SiH3 adsorbed on Ni/Si-terminated NiSi(111) precovered with 0.6 iPr-dad per nm², 1.54 nm² cell, iPr-dad: 1,4-diisopropyl-1,4-diazabutadiene by rev-vdW-DF2 => net Bader charge on the adsorbate -0.05 e, work function change on adsorption 0.08 eV, highest harmonic wavenumber of the adsorbate 2122 cm-1
water impurity in amorphous InGaZnO4 (one extra H2O, in molecular form or as two OH groups), at a site beside a void where it rests at charge 0 as two hydroxyls, with O bonded to Zn at 2.01 Å, Zn at 2.06 Å, In at 2.20 Å, and O bonded to Ga at 2.02 Å, In at 2.12 Å by HISS (remark: a learned potential made the glass; not checked against measurements, and a related check on crystals missed; one site in one model) => energy as two hydroxyls less that as the whole molecule -0.15 eV
isolated neutral H–K diatomic system, pair energy minus the sum of the isolated-atom energies, lowest state found by scalar-relativistic MP2 (remark: not checked against measurements) => interaction energy (0.7 Å apart) 27.09 eV, interaction energy (0.8 Å apart) 18.07 eV, interaction energy (0.9 Å apart) 12.75 eV, interaction energy (1 Å apart) 8.864 eV, interaction energy (1.1 Å apart) 6.162 eV, interaction energy (1.2 Å apart) 4.150 eV
zinc-blende GaAs in F-43m, O on As's site, neutral, 1 unpaired electron, O relaxed off the site, 1e20 defects/cm³ by HSE06 (partly with r2SCAN force constants) + T-matrix and Boltzmann transport (remark: the same calculation in r2SCAN missed its lab check; leaves out scattering by the defect's spin or reorientation) => reduction of the lattice thermal conductivity at 300 K 52 %, added thermal resistivity at 300 K 24 m K/kW
bare (110) face of molybdenum, reaction Ru(EtCp)2 → Ru(EtCp)* + EtCp* (Ru(EtCp)2 = bis(ethylcyclopentadienyl)ruthenium) at a full inhibitor layer of bis(dimethylamino)dimethylsilane (bound by SiMe2(NMe2)2 → SiC6H17N2* + ½ H2; 2.0 per nm²), lateral cell area: 1.54 nm² by r2SCAN+rVV10 (remark: not checked against measurements; from a constrained structure, not a true saddle; the inhibitors move aside, over an unknown barrier) => transition-state energy (relative to the separated reactants) 0.61 eV, activation barrier (from the adsorbed state) 1.40 eV, shift of the transition-state energy by the inhibitor (inhibited less uninhibited surface, each at its best site) 3.09 eV
Si0.5Ge0.5(100)-(2×1), with one H on each dimer atom, reaction Si-H* + Ge2H6 → Si-GeH2(GeH3)* + H2, 1.22 nm² cell by ωB97M-V//r2SCAN+rVV10 (remark: r2SCAN+rVV10 missed its lab check on barriers; one random arrangement of the alloy) => activation barrier (from the adsorbed state) 2.57 eV, transition-state energy (relative to the separated reactants) 2.07 eV
monomeric TMA on silicon(100)-(2×1) with one Br atom on each dimer atom, coverage 0.85 per nm², reacted: split into AlC2H6Br (with Br from the surface, unbound) and CH3 (on Si), 1 Al-C bond opened by RPBE-D3//r2SCAN+rVV10 (remark: not checked against measurements; counts from the monomer, though the vapour can be largely dimers; other products may be lower) => reactive adsorption energy from the gas (negative if exothermic) -1.35 eV
bare β-Si3N4(0001), surface N atom (bonded to H and 2 Si; 0.3 Å below the adsorbate-free surface's top heavy atom) beside reacted EtOH (split into C2H5O (on Si) and H (on N)), coverage 0.67 per nm² by r2SCAN+rVV10 (remark: the surface is metastable, as it has a lower form; other products may be lower) => bond length N-H 1.01 Å, bond length N-Si 1.71 Å
H2S on clean α-Al2O3(0001), coverage 0.73 × 10¹⁴ cm⁻², molecular state by ωB97M-V//r2SCAN+rVV10 (remark: not checked against measurements; at best metastable, as a reacted form is lower in r2SCAN+rVV10) => adsorption energy (negative if bound) -0.93 eV
aqueous conversion of [BaF(OH)(H2O)7] (distorted tricapped trigonal prismatic, singlet) to [BaF(OH)(H2O)6] (square antiprismatic, singlet), stoichiometry completed with H₂O(l) by LC-ωPBE-D3(BJ)/SMD//B3LYP-D4 with no outer waters (remark: not checked against measurements) => standard Gibbs energy change at 25 °C -21.5 kJ/mol
wurtzite-type AlN substituted with zinc on 12.5% of the cation sites and compensating nitrogen vacancies on 4.17% of the nitrogen sites, zero external stress, random alloy modelled by one Al42Zn6N46 SQS by DFT-PBEsol (remark: the same calculation in r2SCAN+rVV10 missed its lab check) => electromechanical coupling kt² 7.5 %
the gas-phase dissociative electron attachment e⁻ + SnMe3(vinyl) → SnMe2(vinyl)⁻ + CH3 by ωB97M-V//ωB97X-D3(BJ) (remark: not checked against measurements) => thermochemical threshold energy at 0 K 1.27 eV